[r²SCAN with half a core hole] non-crystalline InGaZnO4 formed by cooling at 270 kelvin per picosecond, O atom (of a hydroxyl; neighbours Ga at 1.87 Å (which has 4 O), In at 2.26 Å (6 O); H at 0.983 Å; 0.98 Å from the defect) at interstitial H (charge +1; as a hydroxyl; nearest metals Ga at 2.4 Å, Ga at 2.6 Å, In at 2.7 Å, In at 2.8 Å and Ga at 2.9 Å), broadening of 1 eV, energy axis shifted so the ZnO peak matches experiment (remark: such values missed their lab check; a learned potential made the glass): oxygen K-edge photoabsorption onset (defined by σ reaching 0.25 Mb) = 533.80 eV, centre of gravity of the oxygen K-edge X-ray absorption spectrum over 528–548 eV = 540.21 eV, position of the 1st of 2 absorption peaks at the O K edge = 535.2 eV, energy of the 2nd of 2 peaks in the O K-edge XANES = 539.1 eV